Simulation summary

r2SCAN predicts that trigonal SiO2 (P3_121, No. 152) (α-quartz structure, in biaxial tension in (0001), equal strains in the plane, free along its normal) has a volume strain εV at 14% in-plane biaxial strain of 13.9 %, a volume strain εV at 16% in-plane biaxial strain of 13.9 %, a volume strain εV at 18% in-plane biaxial strain of 13.4 %, a volume strain εV at 20% in-plane biaxial strain of 12.5 %, a volume strain εV at 22% in-plane biaxial strain of 11.3 % and a volume strain εV at 24% in-plane biaxial strain of 9.7 %.